DFT results

crystal, symmetry, method, elastic constant (C11) [GPa], elastic constant (C12) [GPa], elastic constant (C13) [GPa], elastic constant (C22) [GPa], elastic constant (C23) [GPa], elastic constant (C33) [GPa]
orthorhombic intermetallic LaY5In6, "Immm, no. 71", DFT-r2SCAN, 108, 53.7, 16.6, 70.2, 53.2, 107